First-principles data

*CH$_{3}$CH$_{2}$C(O)CHCHCHCH → *CH$_{3}$CH$_{2}$C(O)CHCHCHC + *H over Ru(0001) was studied in harmonic transition-state theory on RPBE//rev-vdW-DF2, where its log10 of the rate constant of the forward reaction in s⁻¹ at 200 °C equals 9.3, its log10 of the rate constant of the forward reaction in s⁻¹ at 300 °C equals 10.0, its log10 of the rate constant of the forward reaction in s⁻¹ at 400 °C equals 10.4 and its common logarithm of the rate constant of the back reaction in s⁻¹ per site, at 300 °C and unit coverages equals 6.5.
Within r2SCAN meta-GGA, an O atom (bonded to 2 In, 1 Ga and 1 Zn; 3.50 Å from the defect) at an O vacancy (charge 0; the missing O was bonded to 2 In and 1 Ga; nearest metals In at 1.5 Å, In at 2.0 Å, Ga at 2.9 Å, Ga at 3.2 Å and In at 3.2 Å) in low-density amorphous InGaZnO$_{4}$ (5.53 g/cm³) (remark: not checked against measurements; a learned potential made the glass; with the core hole its sign may differ) is found to have an initial-state O 1s core-level binding energy shift relative to the O average in the defect-free film of 0.41 eV and an initial-state ΔBE(O 1s) vs. the same atom without the defect of -0.09 eV.
Within r2SCAN meta-GGA, Gd$_{\mathrm{Si}}$ in Si (silicon) (q = +1, Gd displaced from the lattice site after relaxation) is found to have a Gd displacement from the ideal lattice site of 0.90 Å.
the gas-phase reaction Rh(MeCp)(chd) → Rh(cyclo[CH2CHCHCHCHCH]) + cyclo[C(CH3)CHCH2CHCH] (chd: 1,3-cyclohexadiene) was studied in r²SCAN+rVV10//PBE0-D3(BJ) (remark: the same calculation in ωB97M-V missed its lab check on main-group barriers; the saddle lies below the separated products), where its activation enthalpy of an individual reaction step at 298 K equals 271.0 kJ mol⁻¹.
An O atom (neighbours Zn at 2.01 Å (which has 5 O), In at 2.12 Å (5 O), In at 2.19 Å (6 O), In at 2.24 Å (6 O); 2.55 Å from the defect) at an O vacancy holding one H (charge +1; as H on metal; the missing O was bonded to 4 In; nearest metals In at 2.0 Å, In at 2.3 Å, In at 2.6 Å, In at 2.7 Å and Ga at 3.4 Å) in amorphous indium gallium zinc oxide with an atomic ratio of In:Ga:Zn = 10:1:1 was studied in HSE06 ΔSCF on r²SCAN geometries (remark: not checked against measurements; a learned potential made the glass; without the cell's charged background, about 0.2 eV higher per unit of positive charge), where its O 1s XPS binding energy shift vs. the mean over O atoms in the defect-free film equals -0.12 eV.
Ce-alloyed polar Pca2₁ ZrO$_{2}$ with Ce on 6.25% of cation sites ((001)-oriented film at +1% epitaxial strain, biaxial, one Zr$_{30}$Ce$_{2}$O$_{64}$ special quasirandom structure, uniform switching through the t-phase) was studied in HSE06 on r²SCAN+rVV10 geometries (remark: not checked against measurements), where its ferroelectric switching energy barrier equals 33.8 meV per formula unit.
Within ωB97M-V/C-PCM//B3LYP-D4, H$_{2}$PO$_{4}$⁻-assisted hydrolysis of the Si–O bond in Si(OSiH$_{3}$)$_{2}$(OH)-OSiH$_{3}$ (SiO$_{2}$ cluster model) in aqueous solution (microsolvated by 3 extra waters, 1 mol/L etchant, associative route) (remark: this method missed its lab check) is found to have a ΔG$_{PC}$ relative to isolated reactants (T = 25 °C) of 31.5 kJ mol⁻¹.
the aqueous oxidation of the Si-Si bond of SiH2(OH)-SiH2CH3 (a cluster model of carbon-doped silicon) by H2O2 (3 additional H2O treated explicitly, etchant at 1 mol dm⁻³, oxidation in one elementary step as an alternative to the lowest route found) was studied in ωB97M-V/C-PCM//B3LYP-D4 (remark: this method missed its lab check), where its Gibbs free energy barrier at 25 °C (largest rise from the reactants or any preceding minimum) equals 124.1 kJ mol⁻¹.
Within r2SCAN meta-GGA, a perfect crystal of C11b WSi2 (stretched perpendicular to the (101) plane at 0 K, zero lateral and shear strain, smallest unit cell, which cannot slip, positive values tensile) is found to have an axial stress at an applied strain of 0% of 0.0 GPa, an axial stress at an applied strain of 3% of 13.0 GPa, an axial stress at an applied strain of 6% of 23.4 GPa, an axial stress at an applied strain of 9% of 31.4 GPa, an axial stress at an applied strain of 12% of 37.2 GPa and an axial stress at an applied strain of 15% of 41.4 GPa.
The reaction Hf-N-H* + Si2Cl6 → Hf-N-Si(SiCl3)Cl2* + HCl (next cycle's ligand exchange; following N-H* + HfCl4 → N-HfCl3* + HCl and then N-HfCl3* + NH3 → N-HfCl2(NH2)* + HCl and then N-HfCl2(NH2)* + NH3 → N-HfCl(NH2)2* + HCl and then N-HfCl(NH2)2* + NH3 → N-Hf(NH2)3* + HCl; the grafted Hf is bonded to one N and two NH2 of the surface; SiCl3 = trichlorosilyl) on β-Si$_{3}$N$_{4}$(0001) bearing 6.0 NH$_{2}$ groups and 6.0 NH groups per nm² (cell cross-section 1.50 nm² parallel to the surface) was studied in HSE06-D3(BJ)//r²SCAN+rVV10 (remark: not checked against measurements; the by-product is still bonded), where its energy of reaction from isolated reactants to adsorbed products, before any product desorbs equals -1.48 eV and its E$_{des}$ of the gaseous product equals 0.73 eV.
An O atom (of a hydroxyl; neighbours Ga at 1.99 Å (which has 5 O), Zn at 2.01 Å (4 O), Zn at 2.18 Å (5 O); H at 0.979 Å; 0.98 Å from the defect) at interstitial H (charge +1; as a hydroxyl; nearest metals Zn at 2.4 Å, Ga at 2.5 Å, Zn at 2.7 Å, Zn at 2.7 Å and Zn at 2.7 Å) in amorphous indium gallium zinc oxide with an atomic ratio of In:Ga:Zn = 1:1:4 was studied in LAK on r²SCAN geometries (remark: such values missed their lab check; a learned potential made the glass; includes a lasting rearrangement of the glass), where its C_Q(¹⁷O) equals -6.37 MHz and its EFG tensor asymmetry equals 0.10.
Within DFT (PBEsol), the interstitially N-doped Σ3 (111)[1$\bar{1}$0] symmetric tilt GB in bcc Mo (uniaxial tensile strain along the GB normal at 0 K with fixed transverse dimensions, one nitrogen atom per 0.17 nm² of GB, bicrystal of 30 sites, 4.5 Å wide at its narrowest, 14 Å between GBs) (remark: not checked against measurements; the boundary with N gave way in part first, so it may depend much on the loading steps; too small to tell from the scatter between runs) is found to have a change in peak tensile stress relative to the pristine grain boundary of -6.2 %.
Within a collision-limit estimate on ωB97M(2)//PBE0-D3(BJ), the gas-phase reaction Pt(CO)3(PH3) → Pt(CO)2(PH3) + CO (remark: not checked against measurements; at the collision or kT/h limit) is found to have a maximum possible log10 k∞ at 400 °C, k∞ in s⁻¹ of 13.1.
Mg and Si co-doped wurtzite AlN (8.33% and 8.33% of cation sites, respectively) ((0001) thin film under +2% biaxial strain, one quasirandom Al$_{40}$Mg$_{4}$Si$_{4}$N$_{48}$ supercell) was studied in r²SCAN+rVV10, where its mean Bader charge on Al atoms equals 2.50 e, its mean Bader charge on Mg atoms equals 1.70 e, its mean Bader charge on Si atoms equals 3.12 e and its mean Bader charge on N atoms equals -2.48 e.
Within r²SCAN+rVV10 on r²SCAN geometries, interstitial Cu in amorphous HfAl$_{2}$O$_{5}$ (E$_{F}$ = (E$_{VBM}$ + E$_{CBM}$)/2) (remark: not checked against measurements; a learned potential made the glass) is found to have a thermodynamically stable charge state of 1 e.
the gas-phase reaction HfCl(OMe)3 → Hf(OMe)3 + Cl was studied in r²SCAN-D4//PBE0-D3(BJ) (remark: not checked against measurements), where its ΔH$_{diss}$(298 K) of the bond equals 516.1 kJ mol⁻¹.
Within HSE06 on r²SCAN geometries, an In atom (neighbours O at 2.02, 2.10, 2.16, 2.18 and 2.20 Å; nearest metal Ga at 3.04 Å; 3.14 Å from the defect) at interstitial H (charge 0; as H on metal; nearest metals Zn at 1.8 Å, Ga at 2.6 Å, Zn at 2.8 Å, In at 2.8 Å and In at 3.1 Å) in amorphous indium gallium zinc oxide with an atomic ratio of In:Ga:Zn = 4:2:3 (remark: a learned potential made the glass; the structure isn't a minimum in HSE06; this form is never the stable one in HSE06) is found to have a s-orbital spin population in the atom's PAW sphere of -0.001 electrons, a p-projected spin density integrated over the atomic PAW sphere of -0.001 electrons and a d-projected spin population within the atomic PAW sphere of 0.000 electrons.
a slab model of the monoclinic Hf$_{0.5}$Zr$_{0.5}$O$_{2}$ (010) surface (P21/c, free-standing, 6 cation layers) (Hf and Zr occupying alternate planes, +1.5% equibiaxial strain, adsorbate-free) was studied in HSE06 on r²SCAN+rVV10 geometries (remark: not checked against measurements), where its specific surface energy (mean of both faces, relative to the equally strained crystal) equals 1.45 J/m2, its ΔE vs. unstrained bulk m-phase (P21/c) equals 419.3 meV per cation, its bulk energy difference ΔE (equally strained parent crystal minus unstrained monoclinic P21/c) equals 5.5 meV per cation and its absolute vacuum-level difference between the two surfaces equals 0.01 eV.
Within rev-vdW-DF2, an AbA BaB AbA-stacked MoS$_{2}$/WS$_{2}$/MoS$_{2}$ heterotrilayer (sites labeled bottom to top, uppercase for anions and lowercase for cations, strained to the same lattice parameter) (remark: not checked against measurements) is found to have a unit-cell parameter of 3.166 Å, a per-interface interlayer cohesive energy of 22.70 meV Å⁻², a ΔV (top vacuum − bottom vacuum) of 0.0 mV and an out-of-plane polarization P_2D (positive upward) of 0.000 pC/m.
magnesium-doped wurtzite ZnO (8.33% of cation sites) (unstressed, disorder represented by a single Zn$_{44}$Mg$_{4}$O$_{48}$ quasirandom cell) was studied in HSE06 hybrid DFT (remark: the same calculation in r2SCAN+rVV10 missed its lab check), where its ε∞ (E ⊥ c) equals 3.62 and its out-of-plane optical dielectric constant (parallel to c) equals 3.67.
Within rev-vdW-DF2//r²SCAN+rVV10, the etch step *OH + *OH → *O + H2O(g) (H2O forming from OH and a neighbouring OH; once the site has reacted with 2 HBr) on adsorbate-free m-HfO$_{2}$(001) (simulation cell with a 1.06 nm² cross-section parallel to the surface) (remark: not checked against measurements; the initial surface may have a lower form; the surface is metastable, as it has a lower form) is found to have a net reaction energy after product desorption of 1.66 eV.
Within transition-state theory on HSE06-D3(BJ)//r²SCAN+rVV10, the reaction O-H* + HfCl4 → O-HfCl3* + HCl at a full inhibitor layer of butanoic acid (bound by nPrCOOH + OH* → C4H7O2* + H2O; 3.4 per nm²), less one molecule per cell, on amorphous SiO2 with 4.1 OH per nm² (1.45 nm² cell, gas at 10 Pa) (remark: not checked against measurements; an unconfirmed saddle; one patch of a glass that a learned potential made; the slab has a lower form; with estimated vibrations) is found to have an activation energy for reaction out of the adsorbed state from the Arrhenius equation at 250 °C of 0.57 eV, a log10 of the rate constant from the adsorbed state in s⁻¹ at 250 °C of 7.6, a common logarithm of the rate coefficient for the reverse process (per second) at 250 °C of 12.9 and a log10 of the reaction probability at 250 °C of 0.0.
Within r²SCAN-D4//ωB97X-D3(BJ), the gas-phase dissociation RhCp(C2H4) → Rh(C2H4) + Cp (remark: not checked against measurements) is found to have a dissociation energy at 0 K of 3.27 eV.
a short-circuited Ag(111)/wurtzite GaN(0001)/Ag(111) capacitor (sharp-interface monodomain model, 8 cation planes numbered from tail to head of P, Ag (fcc, Fm-3m) strained to the film's in-plane cell) was studied in r²SCAN+rVV10 (remark: not checked against measurements), where its average cation charge from Bader analysis in cation layer 1 equals 1.60 e, its average cation charge from Bader analysis in cation layer 2 equals 1.62 e, its average cation charge from Bader analysis in cation layer 3 equals 1.62 e, its average cation charge from Bader analysis in cation layer 4 equals 1.62 e, its average cation charge from Bader analysis in cation layer 5 equals 1.62 e and its average cation charge from Bader analysis in cation layer 6 equals 1.62 e.